crystal; case; functional; remark; Φ_n(top interface) − Φ_n(stoichiometric top interface) [eV]
shorted metal-ferroelectric-metal structure of Pca2_1 ZrO₂(001) with Ti-terminated TiN(111) as top and bottom electrodes; 8 cation planes thick, rock-salt TiN strained to fit the film, abrupt single-domain model, polarization counted from cubic fluorite, with 1/2 O removed and 1/2 N added for each outermost cation at its top interface, polarized toward the top interface; r²SCAN+rVV10; "not checked against measurements; a band edge is near the Fermi level in r2SCAN+rVV10, so carriers may spill into the film; electrons in the film probably pin an interface's barrier; a band edge is near the Fermi level in r2SCAN+rVV10, so carriers may spill into the film in the reference capacitor; electrons in the film probably pin an interface's barrier in the reference capacitor"; -0.06
a shorted capacitor of polar (Pca21) Hf0.5Zr0.5O2 (001) between Ti-ended TiN(111) electrodes; 8 cation planes thick, ordered alloy, rock-salt TiN strained to fit the film, abrupt single-domain model, polarization counted from cubic fluorite, with 1/2 O added and 1/2 H added for each outermost cation at its top interface, polarized toward the top interface; RPBE on r²SCAN+rVV10 geometries; "not checked against measurements; the reference film became distorted at an interface"; 0.61